orthorhombic tridymite (SiO$_2$) (space group C222$_1$)
functional: r²SCAN
remark: doubtful
m$_h$* (harmonic average over directions): 2.408 m_e

HfO2 (space group P3121)
functional: GGA-PBEsol
remark: doubtful
m$_h$* (harmonic average over directions): 1.989 m_e

HfZrTi$_2$O$_8$ (space group C222), [001] axis strained by +1.6%, remaining dimensions unchanged
functional: GGA-PBE
remark: doubtful
m$_h$* (harmonic average over directions): 2.616 m_e

SnSeS (space group P3m1)
functional: r²SCAN+D3(BJ)
remark: doubtful
m$_h$* (harmonic average over directions): 0.965 m_e

PbBi2TiO6 (space group R3), +1% biaxial strain in the (0001) plane
functional: LDA+U
m$_h$* (harmonic average over directions): 0.830 m_e
energy relative to the unstrained structure: 1.871 meV atom⁻¹
mean in-plane normal stress in the tension-positive convention: 2.112 GPa

CsCu2Cl3 (space group Cmcm)
functional: GGA-PBE
remark: doubtful
m$_h$* (harmonic average over directions): 3.796 m_e

InGaO$_3$ (space group I4/mcm), pressure: 2.5 GPa
functional: GGA-PBEsol
m$_h$* (harmonic average over directions): 0.928 m_e

SnAl2GeO6 (space group R3)
functional: GGA-PBEsol
m$_h$* (harmonic average over directions): 1.553 m_e

HfSi$_2$O$_6$ (space group C222), shear strain of +1.2% between the [100] and [001] directions
functional: GGA-PBE
remark: doubtful
m$_h$* (harmonic average over directions): 1.998 m_e

lonsdaleite (C) (space group P6$_3$/mmc), pressure: 2 GPa
functional: GGA-PBEsol
m$_h$* (harmonic average over directions): 0.453 m_e
experiment: C (diamond, Fd-3m) at ambient pressure: hole mass = 0.75 m_e (298 K)

CSiO4 (space group P21)
functional: GGA-PBE
remark: doubtful
m$_h$* (harmonic average over directions): 3.106 m_e

h-BN (space group P63/mmc), +0.5% biaxial strain in the (0001) plane
functional: rev-vdW-DF2
remark: doubtful
m$_h$* (harmonic average over directions): 0.959 m_e